monoclinic ordered Al0.5Ga1.5O3 (space group Cm); LAK (remark: doubtful: it includes the strain energy of another functional's geometry); mixing energy relative to Ga2O3 and Al2O3 in the C2/m structure: 6.514 meV/atom